Calculated properties

baddeleyite-type TiO2 [P21/c], Al on Ti's site, in the growth that favours it most by r2SCAN with HSE06 band edges → defect formation energy at the valence band maximum (q = +1) 1.79 eV, defect formation energy at the valence band maximum (q = 0) 2.26 eV, defect formation energy at the valence band maximum (q = -1) 2.79 eV
orthorhombic BeSiN2 [Pna21], Be on Si's site, in the growth that favours it most by r2SCAN with HSE06 band edges → defect formation energy at the valence band maximum (q = -1) 5.41 eV, defect formation energy at the valence band maximum (q = -2) 7.60 eV